First-principles data

r2SCAN ΔSCF on HSE06 geometries run on nitrided SiO2/Si(001), Si atom (bonded to 1 F at 1.61 Å and 3 Si at 2.33 to 2.37 Å; bonded to the added F; 0.6 Å into the Si from the interface) at a Si dangling bond (backed by three Si, a model of the Pb1 centre) with added F (charge 0; at the interface) in a stack (remark: atoms' shifts narrowly missed their lab check; one small model of the interface; the frozen core made Si's shifts 12% too large in test molecules) finished: Si 2p core-level binding-energy shift ΔEB from the average peak position inside the pristine silicon = 1.17 eV
HSE06 ΔSCF run on SiO2/4H-SiC (polar faces), Si atom (bonded to 3 C at 1.87 to 2.01 Å; 1.8 Å from the defect's centre; 3.5 Å into the 4H-SiC from the interface at the Si face (0001) of 4H-SiC) at a C vacancy (charge 0; 3.8 Å into the 4H-SiC from the interface at the Si face (0001) of 4H-SiC) in a stack (remark: atoms' shifts narrowly missed their lab check; one small model of the interface; the frozen core made Si's shifts 12% too large in test molecules) finished: EB(Si 2p, with defect) − EB(Si 2p, same atom without defect) = -0.17 eV